We ran HISS on MnPtCu2 (space group P4/mmm) (10 GPa) and found that its computed band-gap energy is 0.00 eV.
We ran revTPSS on In2Se (space group Pnnm) and found that its computed band-gap energy is 0.00 eV.
We ran PBEsol+DMFT on Sc4CoAg3 (space group P4/mmm) (+2.4% [001] uniaxial strain) and found that its computed band-gap energy is 0.00 eV.
We ran HSEsol on InAlO3 (space group R3c) ((10-10) biaxial strain, ε∥ = -3%, ε⊥ = 0) and found that its computed band-gap energy is 4.25 eV.
When Sc2AsSb (space group Fd-3m) is calculated with r2SCAN, the computed band-gap energy is 0.00 eV.
We ran r2SCAN on CuAg6Sb2 (space group P-62m) and found that its computed band-gap energy is 0.00 eV.
We ran r2SCANh on Ca2Se3 (space group P-1) and found that its computed band-gap energy is 1.71 eV.
We ran SCAN on HfSTe (space group P3m1) and found that its computed band-gap energy is 0.00 eV.
We ran r2SCAN on RbCN (space group Pmmn) and found that its computed band-gap energy is 5.69 eV.
When Co9InSn2 (space group P-3m1) is calculated with HSE06, the computed band-gap energy is 0.00 eV.
When Ag2HgSnSTe3 (space group Cm) (+1.6% biaxial strain in the (010) plane) is calculated with HSE06, the computed band-gap energy is 0.51 eV.
We ran LDA on MoZrN2 (space group P-6m2) and found that its computed band-gap energy is 0.00 eV.
We ran HSEsol+SOC on K2AgAuS2 (space group Ama2) and found that its computed band-gap energy is 0.58 eV.
We ran LDA on Ag2CdSiSeTe3 (space group Aem2) (Cm order with 42% unlike pairs) (remark: doubtful: the gap is so narrow that the bands may be crossed or inverted) and found that its computed band-gap energy is 0.04 eV.
When La2Au6Al (space group P-3m1) (+0.8% [0001] uniaxial strain) is calculated with HSE06, the computed band-gap energy is 0.00 eV.
We ran HSE06 on BaIrPtO6 (space group P312) (+1% biaxial strain parallel to (0001)) and found that its computed band-gap energy is 1.06 eV.
We ran evGW0@r2SCAN on Fe2P2O7 (space group C2/m) (+1% [010] uniaxial strain, lateral dimensions fixed) (remark: doubtful: this method may have relaxed the cell to another structure than the given one) and found that its computed band-gap energy is 2.91 eV.
When Ni2SnBi (space group P3m1) is calculated with r2SCAN, the computed band-gap energy is 0.00 eV.
When Sc2GeN (space group P6_3/mmc) is calculated with LDA, the computed band-gap energy is 0.00 eV.
When Ru3RhCo6 (space group P3m1) (+1.5% [1-100] uniaxial strain) is calculated with HSEsol, the computed band-gap energy is 0.00 eV.
We ran RS-DDH on C6H10Cl4N4Ni (space group P-1) (on the lattice of C6H10Cl4N4Pt) and found that its computed band-gap energy is 5.51 eV.
When Ag3PO4 (space group P-43n) (-0.8% uniaxial strain along [001]) is calculated with TASK, the computed band-gap energy is 1.33 eV.
When Ni2Co7 (space group Immm) (-1% biaxial strain parallel to (100)) is calculated with r2SCAN, the computed band-gap energy is 0.00 eV.
We ran HSE06 on Pb4SeSTe2 (space group I-4) and found that its computed band-gap energy is 0.97 eV.
When SrCaS2O8 (space group R-3) (+1.6% [0001] uniaxial strain) is calculated with HSE06, the computed band-gap energy is 8.02 eV.
We ran LAK on HfSe (space group Cmcm) and found that its computed band-gap energy is 0.00 eV.
We ran HSE06 on La3Au3Sb2AsH3 (space group R3) and found that its computed band-gap energy is 0.66 eV.
We ran HSE06 on YIn3AlN5 (space group R3m) and found that its computed band-gap energy is 1.32 eV.
When Hf4Ga2GeC (space group P-3m1) is calculated with rMS-RPBEl, the computed band-gap energy is 0.00 eV.
We ran HSEsol on wurtzite-stannite Cu2ZnGeS4 (space group Pmn2_1) and found that its computed band-gap energy is 1.75 eV. In experiments on it, the band gap is 2.25 eV (wurtz-stannite, direct).
When Ga5Al2As4Bi3 (space group R3m) (lattice parameters set to Ga5Al2As4Sb3 values) is calculated with r2SCAN, the computed band-gap energy is 0.00 eV.
When NaBiZr2O6 (space group C2/m) is calculated with mBJ, the computed band-gap energy is 4.42 eV.